DFT results

Al/Ir-terminated IrAl(110) with adsorbed Al(CH3)F2 by RPBE//rev-vdW-DF2 (remark: the same calculation in rev-vdW-DF2 missed its lab check on binding energies) -> harmonic free energy of adsorption at 10 Pa (200 °C) 0.07 eV, harmonic free energy of adsorption at 10 Pa (300 °C) 0.35 eV, harmonic free energy of adsorption at 10 Pa (400 °C) 0.62 eV
SiO adsorbed on Ru/Si-terminated CsCl-type RuSi(110) by rev-vdW-DF2 (remark: this method missed its lab check on binding energies; a pose that displaces a surface atom is lower) -> harmonic free energy of adsorption at 10 Pa (200 °C) -0.83 eV, harmonic free energy of adsorption at 10 Pa (300 °C) -0.60 eV, harmonic free energy of adsorption at 10 Pa (400 °C) -0.38 eV
cyclo[C(CHCH3)CHCHCHCH] on the Si termination of IrSi(011) (axis setting b < a < c) by optB88-vdW//rev-vdW-DF2 (remark: the same calculation in rev-vdW-DF2 missed its lab check on binding energies) -> harmonic free energy of adsorption at 10 Pa (200 °C) -0.67 eV, harmonic free energy of adsorption at 10 Pa (300 °C) -0.37 eV, harmonic free energy of adsorption at 10 Pa (400 °C) -0.06 eV
Hf/N-terminated HfN(100) with adsorbed CH3NH2 by rev-vdW-DF2 (remark: this method missed its lab check on binding energies; the program warned about an electronic state) -> harmonic free energy of adsorption at 10 Pa (200 °C) 0.02 eV, harmonic free energy of adsorption at 10 Pa (300 °C) 0.26 eV, harmonic free energy of adsorption at 10 Pa (400 °C) 0.50 eV
cyclic adsorbate cyclo[CH2CH2CH2CH2CH2] on a Mo(321) slab by optB88-vdW//rev-vdW-DF2 (remark: the same calculation in rev-vdW-DF2 missed its lab check on binding energies) -> harmonic free energy of adsorption at 10 Pa (200 °C) 0.57 eV, harmonic free energy of adsorption at 10 Pa (300 °C) 0.83 eV, harmonic free energy of adsorption at 10 Pa (400 °C) 1.08 eV
Al/Rh-terminated RhAl(110) with adsorbed RhCl(CO)2 by rev-vdW-DF2 (remark: this method missed its lab check on binding energies; some starts fell apart, so it may be short-lived) -> harmonic free energy of adsorption at 10 Pa (200 °C) -1.92 eV, harmonic free energy of adsorption at 10 Pa (300 °C) -1.63 eV, harmonic free energy of adsorption at 10 Pa (400 °C) -1.35 eV
cyclo[CH2CH2CH2CHCH]* on Si/Ti-terminated Ti5Si3(0001) by RPBE//rev-vdW-DF2 (remark: the same calculation in rev-vdW-DF2 missed its lab check on binding energies; its magnetic state may differ from rev-vdW-DF2's; the program warned about an electronic state) -> harmonic free energy of adsorption at 10 Pa (200 °C) 0.63 eV, harmonic free energy of adsorption at 10 Pa (300 °C) 0.91 eV, harmonic free energy of adsorption at 10 Pa (400 °C) 1.19 eV
SiCl2F2 adspecies on the Si termination of Mo5Si3(110) by rev-vdW-DF2 (remark: this method missed its lab check on binding energies) -> harmonic free energy of adsorption at 10 Pa (200 °C) 0.86 eV, harmonic free energy of adsorption at 10 Pa (300 °C) 1.10 eV, harmonic free energy of adsorption at 10 Pa (400 °C) 1.33 eV
surface-bound MoOBr3 on silicon-terminated tetragonal MoSi2(112) by optB88-vdW//rev-vdW-DF2 (remark: the same calculation in rev-vdW-DF2 missed its lab check on binding energies; some starts fell apart, so it may be short-lived) -> harmonic free energy of adsorption at 10 Pa (200 °C) -2.09 eV, harmonic free energy of adsorption at 10 Pa (300 °C) -1.78 eV, harmonic free energy of adsorption at 10 Pa (400 °C) -1.47 eV
SiCl2F2* on Si-terminated C54-TiSi2(111) by r2SCAN+rVV10//rev-vdW-DF2 (remark: the same calculation in rev-vdW-DF2 missed its lab check on binding energies) -> harmonic free energy of adsorption at 10 Pa (200 °C) 0.87 eV, harmonic free energy of adsorption at 10 Pa (300 °C) 1.11 eV, harmonic free energy of adsorption at 10 Pa (400 °C) 1.34 eV
cyclic adsorbate cyclo[C(CH2CH3)CH2CH2CH2CH] on a Rh(211) slab by rev-vdW-DF2 (remark: this method missed its lab check on binding energies) -> harmonic free energy of adsorption at 10 Pa (200 °C) -0.72 eV, harmonic free energy of adsorption at 10 Pa (300 °C) -0.44 eV, harmonic free energy of adsorption at 10 Pa (400 °C) -0.17 eV
SiH2Cl2 on Si-terminated RhSi(011) in the MnP structure, indexed with b < a < c by r2SCAN+rVV10//rev-vdW-DF2 (remark: the same calculation in rev-vdW-DF2 missed its lab check on binding energies; some starts fell apart, so it may be short-lived) -> harmonic free energy of adsorption at 10 Pa (200 °C) 0.63 eV, harmonic free energy of adsorption at 10 Pa (300 °C) 0.86 eV, harmonic free energy of adsorption at 10 Pa (400 °C) 1.08 eV
Al(CH3)I2 on Al-terminated θ-CuAl2(001) by rev-vdW-DF2 (remark: this method missed its lab check on binding energies) -> harmonic free energy of adsorption at 10 Pa (200 °C) -0.58 eV, harmonic free energy of adsorption at 10 Pa (300 °C) -0.31 eV, harmonic free energy of adsorption at 10 Pa (400 °C) -0.04 eV
WO2I adsorbate on W(110) by optB88-vdW//rev-vdW-DF2 (remark: the same calculation in rev-vdW-DF2 missed its lab check on binding energies; some starts fell apart, so it may be short-lived) -> harmonic free energy of adsorption at 10 Pa (200 °C) -3.87 eV, harmonic free energy of adsorption at 10 Pa (300 °C) -3.56 eV, harmonic free energy of adsorption at 10 Pa (400 °C) -3.27 eV
PH3 adsorbate on Co(0001) by RPBE//rev-vdW-DF2 (remark: the same calculation in rev-vdW-DF2 missed its lab check on binding energies; some starts fell apart, so it may be short-lived) -> harmonic free energy of adsorption at 10 Pa (200 °C) 0.38 eV, harmonic free energy of adsorption at 10 Pa (300 °C) 0.60 eV, harmonic free energy of adsorption at 10 Pa (400 °C) 0.82 eV
Al(CH3)ClF adsorbed on Al-terminated γ-TiAl(110) by optB88-vdW//rev-vdW-DF2 (remark: the same calculation in rev-vdW-DF2 missed its lab check on binding energies) -> harmonic free energy of adsorption at 10 Pa (200 °C) -0.48 eV, harmonic free energy of adsorption at 10 Pa (300 °C) -0.21 eV, harmonic free energy of adsorption at 10 Pa (400 °C) 0.06 eV
N(CH3)3 adsorbed on Al/Ni-terminated NiAl(110) by rev-vdW-DF2 (remark: this method missed its lab check on binding energies) -> harmonic free energy of adsorption at 10 Pa (200 °C) 0.28 eV, harmonic free energy of adsorption at 10 Pa (300 °C) 0.53 eV, harmonic free energy of adsorption at 10 Pa (400 °C) 0.78 eV
I2 adsorbed on Si-terminated TaSi2(10-12) by rev-vdW-DF2 (remark: this method missed its lab check on binding energies) -> harmonic free energy of adsorption at 10 Pa (200 °C) 0.40 eV, harmonic free energy of adsorption at 10 Pa (300 °C) 0.63 eV, harmonic free energy of adsorption at 10 Pa (400 °C) 0.86 eV
Co(Me-amd)2 adsorbed on Co/Si-terminated CoSi(100), Me-amd: N,N'-dimethylacetamidinate by r2SCAN+rVV10//rev-vdW-DF2 (remark: the same calculation in rev-vdW-DF2 missed its lab check on binding energies; the energy of spin polarization is rev-vdW-DF2's; may be bound too weakly, as this method favours another spin; the slab's lower magnetic state isn't used) -> harmonic free energy of adsorption at 10 Pa (200 °C) -3.00 eV, harmonic free energy of adsorption at 10 Pa (300 °C) -2.61 eV, harmonic free energy of adsorption at 10 Pa (400 °C) -2.22 eV
C2H6 adsorbate on Ru(0001) by optB88-vdW//rev-vdW-DF2 (remark: the same calculation in rev-vdW-DF2 missed its lab check on binding energies) -> harmonic free energy of adsorption at 10 Pa (200 °C) 0.65 eV, harmonic free energy of adsorption at 10 Pa (300 °C) 0.84 eV, harmonic free energy of adsorption at 10 Pa (400 °C) 1.04 eV
SiI3N(C(CH3)(NCH(CH3)2))(CH(CH3)2) adsorbed on the (110) surface of CoSi2 terminated by both Co and Si by rev-vdW-DF2 (remark: this method missed its lab check on binding energies; a lower, chelated state may have been missed) -> harmonic free energy of adsorption at 10 Pa (200 °C) 0.64 eV, harmonic free energy of adsorption at 10 Pa (300 °C) 0.94 eV, harmonic free energy of adsorption at 10 Pa (400 °C) 1.25 eV
AlCpI2 adsorbed on Al/Sc-terminated Al3Sc(111) by RPBE//rev-vdW-DF2 (remark: the same calculation in rev-vdW-DF2 missed its lab check on binding energies) -> harmonic free energy of adsorption at 10 Pa (200 °C) 0.45 eV, harmonic free energy of adsorption at 10 Pa (300 °C) 0.73 eV, harmonic free energy of adsorption at 10 Pa (400 °C) 1.00 eV
PH3 adsorbed on Si-terminated Mo3Si(110) by optB88-vdW//rev-vdW-DF2 (remark: the same calculation in rev-vdW-DF2 missed its lab check on binding energies) -> harmonic free energy of adsorption at 10 Pa (200 °C) -0.08 eV, harmonic free energy of adsorption at 10 Pa (300 °C) 0.15 eV, harmonic free energy of adsorption at 10 Pa (400 °C) 0.39 eV
NH3 adsorbate on the mixed molybdenum/nitrogen termination of beta-Mo2N(001) by r2SCAN+rVV10//rev-vdW-DF2 (remark: the same calculation in rev-vdW-DF2 missed its lab check on binding energies; the program warned about an electronic state) -> harmonic free energy of adsorption at 10 Pa (200 °C) -0.23 eV, harmonic free energy of adsorption at 10 Pa (300 °C) -0.01 eV, harmonic free energy of adsorption at 10 Pa (400 °C) 0.20 eV